Simulation summary

Calculations on neutral B_i in Ti6CN5 (No. 65) (pure-element reservoirs, 24-atom supercell) with r²SCAN (remark: doubtful: it includes the strain energy of another functional's geometry) yield an E_f of 4.96 eV.
Calculations on SnTi2Si3O12 (No. 1) with GGA-PBEsol yield an enthalpy of formation of -2.65 eV per atom.
With LAK, we obtain for W2MoSi6 (Fmmm) a density of states N(E) averaged over approximately E_F ± 0.4 eV of 0.088 states/eV per atom.
With HSE06@PBE, we obtain for a (001)-oriented surface of Li2HOI (No. 62) (13.0 Å thin film) an IP of 6.52 eV.
Calculations on Nb_W in WHfO4 (No. 2) (25% Nb substitution) with vdW-DF-cx yield a density of states N(E) averaged over approximately E_F ± 0.4 eV of 0.473 states/eV per atom.
With GGA-PBEsol, we obtain for Mn_W in ditungsten boride (No. 140) (on 1 of 16 sublattice sites) a density of states N(E) averaged over approximately E_F ± 0.4 eV of 0.548 states/eV per atom, an electron spin polarization in an energy window around E_F of -2.59 %, a net spin magnetic moment per cell of 1.611 μB and a largest on-site spin moment of 1.505 μB.
Calculations on an atomically thin sheet of BiSbSeTe2 (No. 10) (1 ML) with PBE+D3 yield an IP of 5.13 eV.
Calculations on neutral V_Y (site 2 of 2) in InSc2Y2N5 (No. 8) (pure-element reservoirs, 30-atom supercell) with GGA-PBEsol yield an E_f of 8.98 eV.